Formula; Space group; System; Method; Remark; Result
bridgmanite (MgSiO₃); Pnma, orthorhombic; copper incorporated on the magnesium sublattice, 1 in 8; DFT-HSE06; -; substitution energy 5.05 eV
V₄Ni₂P₃ (vanadium nickel phosphide); -; (010)-oriented slab, about 10 Å thick ({10-10} on the underlying hexagonal axes), with Nb for the outermost V; DFT-r2SCAN; -; workfunction 3.79 eV
Co₆BSi₂; P-62m, hexagonal; neutral boron interstitial, 27-atom cell; OFR2; -; "density of states within about 0.4 eV of the Fermi energy 0.899 states/eV per atom; DOS spin polarization near EF -46.13 %; net μ_spin per cell 14.43 μB; largest on-site spin moment 1.022 μB"
RuCo2CuAl4; I4/mmm; -; PET-OMat-S (machine-learned potential); -; "stiffness matrix element C44 122.1 GPa; Poisson's ratio from the Hill-averaged bulk and shear moduli 0.273; longitudinal wave speed cL in a polycrystal 6.601 km/s; shear sound speed (polycrystalline) 3.689 km/s; θD^el 526.9 K"
BaPd₃Ge (barium palladium germanide); Imma, orthorhombic; gold incorporated on the palladium sublattice (site 2 of 2), 1 in 18; DFT-HSE06; -; substitution energy 0.48 eV
Ta5Bi; P2/m; -; HISS; -; theoretical energy gap 0.00 eV
Ru-Co-Al compound Ru₂CoAl₂; I4/mmm, tetragonal; -; PET-OMat-S (machine-learned potential); -; volume 13.5 Å3/atom
Sc3Pd2Zn3; P-62m; (10-10) surface, 17.9 Å film; DFT-HSE06; doubtful: it includes the strain energy of another functional's geometry; surface energy 1.60 J m-2
GeS₂; P4₂/nmc, tetragonal; platinum incorporated on the germanium sublattice, 1 in 8; rev-vdW-DF2; doubtful; extinction coefficient κ (λ = 193 nm) 1.740
TiTa2W4; C2/m; -; DFT-r2SCAN; -; density of states within about 0.2 eV of the Fermi energy 0.763 states/eV per atom
Ta-Sn compound Ta₈Sn; I4/mmm, tetragonal; (110) surface plane, 13.9 Å film; HSE12s; -; theoretical energy gap 0.00 eV
Ta-Rh-Cu-Ga compound TaRhCuGa; F-43m, cubic; neutral vacant tantalum site, 32-atom cell, from the pure elements; DFT-HSE06; doubtful: it includes the strain energy of another functional's geometry; formation energy 0.54 eV
CsAu₂P (cesium gold phosphide); Cmcm, orthorhombic; (010) surface plane, 21.6 Å film; HSE12s; -; theoretical minimum direct band gap 1.591 eV
Sr3As2; P-3m1; -; DFT-HSE06; -; "theoretical largest energy gap near the Fermi level 1.140 eV; theoretical gap between the highest occupied and lowest unoccupied levels 1.140 eV"
Ca-Ni-Ga compound Ca₃Ni₂Ga₄; C2/m, monoclinic; -; DFT-PBEsol; -; lowest zone-center optical phonon frequency (negative if imaginary) 44.52 cm^-1
MoN₂ (molybdenum nitride); P-6m2, hexagonal; (11-20) surface plane, 11.5 Å film; DFT-PBEsol; -; theoretical energy gap 0.00 eV